Q: What does r2SCAN give for NiRuZnAl in F-43m?
A: The electrons per atom (filled shells, Ni 3d) is 8.9, the band centre from the Fermi level (filled shells, Ni 3d) is -1.83 eV, the electrons per atom (filled shells, Ru 4d) is 7.9, the band centre from the Fermi level (filled shells, Ru 4d) is -2.16 eV, the electrons per atom (filled shells, Zn 3d) is 9.9 and the band centre from the Fermi level (filled shells, Zn 3d) is -7.18 eV.

Task: estimate the r2SCAN result for Ca2Ni3CuGe4 in P-4m2.
Answer: nearest neighbours (Ni–Ge) 2.37 Å, nearest neighbours (Cu–Ge) 2.41 Å and nearest neighbours (Ca–Ge) 3.12 Å

Task: estimate the r2SCAN+U result for Rb5Pu2F12 (rubidium plutonium fluoride) in C2/m.
Answer: volume 19.9 Å³ per atom

Task: estimate the r2SCAN+U result for BCuO5Sb in C2/c.
Answer: largest spin moment within a sphere 0.69 μB

Q: What does r2SCAN shifted to the HSE06 gap give for SrAlSnH in P3m1?
A: The refractive index at 589 nm (across c) is 5.18 and the refractive index at 589 nm (along c) is 3.92.

Q: What does r2SCAN give for SrPt6Ga4 in P-6m2?
A: The bulk modulus is 165 GPa.

Q: What does r2SCAN give for HfTaN3 in Pnma?
A: The elastic constant (C11) is 422 GPa, the elastic constant (C12) is 167 GPa, the elastic constant (C13) is 212 GPa, the elastic constant (C22) is 649 GPa, the elastic constant (C23) is 163 GPa and the elastic constant (C33) is 374 GPa.

Task: estimate the r2SCAN+rVV10 result for C11H19ClN2Pd in P-1.
Answer: energy above hull 135 meV/atom, cohesive energy 4.40 eV/atom and density 1.80 g/cm³